Simulation summary

the (100) AlAgS2 surface (Pna2_1, orthorhombic) (film 13.2 angstroms in thickness) was studied in r2SCAN+D4, where its ionization energy equals 6.19 eV.
Within BEEF-vdW, a sheet of Pt2Se3Te (P2/m) (1 layer) is found to have an ionization energy of 5.49 eV.
the (001) ReNaF6 surface (Fm-3m, cubic) (film 8.4 angstroms in thickness) was studied in DFT-HSE06, where its ionization energy equals 7.61 eV.
Within TASK, the (101) face of cassiterite (SnO2) (film 10.7 angstroms in thickness) is found to have an ionization energy of 7.38 eV. Experiment gives SnO2 (P42/mnm) an ionisation energy of 7.9 eV.